Calculated properties

zinc-blende CdTe, ε_[001] = -1.6%, uniaxial / Stillinger-Weber (force field) / E(ε) − E(0): 0.889 meV per atom / uniaxial stress (tension positive): -0.512 GPa
orthorhombic TiVSi₄ (F222, #22), (100)-plane biaxial strain: -2% / PET-OMAD-S (machine-learned potential) / E(ε) − E(0): 13.58 meV per atom / average in-plane stress (tensile positive): -8.575 GPa
orthorhombic Ta₂O₅ (Pmmn, #59), (100)-plane biaxial strain: +3% / PET-OMat-S+D3(BJ) (machine-learned potential) (remark: doubtful) / E(ε) − E(0): 25.33 meV per atom / average in-plane stress (tensile positive): 8.729 GPa
Ge2SSe (Pmn21), -1.5% uniaxial strain along [100] / rev-vdW-DF2 / E(ε) − E(0): 0.613 meV per atom / uniaxial stress (tension positive): -0.718 GPa
CsLaS2 (R-3m), +1.5% shear strain between [0001] and [1-100] / PET-MAD-S 1.6 (machine-learned potential) / E(ε) − E(0): 0.532 meV per atom / tangential stress: 0.349 GPa
Ta₆Co₇ μ phase, applied [11-20]–[1-100] shear of +4.5% / MACE-MPA-0 (machine-learned potential) / E(ε) − E(0): 7.077 meV per atom / tangential stress: 3.692 GPa
trigonal SrGaGeH (P3m1, #156), (10-10)-plane biaxial strain: +2% / PBE / E(ε) − E(0): 3.893 meV per atom / average in-plane stress (tensile positive): 1.783 GPa
MgAg2In (Fm-3m), -1.5% uniaxial strain along [111] / PET-MAD-S 1.6 (machine-learned potential) / E(ε) − E(0): 1.706 meV per atom / uniaxial stress (tension positive): -1.972 GPa
MgS (P3m1), +2% biaxial strain in the (0001) plane, other dimensions held / PET-OMat-S+D3(BJ) (machine-learned potential) / E(ε) − E(0): 7.410 meV per atom / average in-plane stress (tensile positive): 2.558 GPa
β-MnB, (001)-plane biaxial strain: +3% / SevenNet-0 (machine-learned potential) / E(ε) − E(0): 12.77 meV per atom / average in-plane stress (tensile positive): 8.187 GPa
Mg5ZnO6 (C2/m), -2% biaxial strain in the (001) plane / rigid-ion Morse (force field) / E(ε) − E(0): 8.564 meV per atom / average in-plane stress (tensile positive): -7.477 GPa
cubic K₂SiF₆, (001)-plane biaxial strain: +3% / PET-OMat-S (machine-learned potential) / E(ε) − E(0): 2.662 meV per atom / average in-plane stress (tensile positive): 0.870 GPa
orthorhombic ordered InTe₀.₅S₀.₅ (Fmmm, #69), (001)-plane biaxial strain: -0.8% / PBEsol / E(ε) − E(0): 1.045 meV per atom / average in-plane stress (tensile positive): -0.555 GPa
rhombohedral Cs₆OCl₄ (R-3c, #167), (0001)-plane biaxial strain: -1% / PBE / E(ε) − E(0): 0.573 meV per atom / average in-plane stress (tensile positive): -0.216 GPa
cubic Mg₇Ta (Fm-3m, #225), ε_[001] = +3%, uniaxial / EAM (force field) / E(ε) − E(0): 2.061 meV per atom / uniaxial stress (tension positive): 1.050 GPa
monoclinic In₂GaPAs₂ (Cm, #8), +1% strain along the [001] axis, no transverse cell relaxation / MACE-MPA-0 (machine-learned potential) / E(ε) − E(0): 0.852 meV per atom / uniaxial stress (tension positive): 1.017 GPa